First-principles data

| compound | symmetry | functional | calculated band gap Eg [eV] |
|---|---|---|---|
| orthorhombic LiAgSiO3 | Pmm2 | r2SCAN | 1.4 |